Simulation summary

When a neutral lithium self-interstitial (Li_i) in octalithium plumbate (R-3) (30-atom cell, from the pure elements) is calculated with MACE-MPA-0 (machine-learned potential) (remark: doubtful), the ΔEf is -0.58 eV.
When Co2HfSi2 (I4/mmm) is calculated with PBEsol, the density of states N(E) averaged over approximately EF ± 0.4 eV is 0.544 states/eV per atom.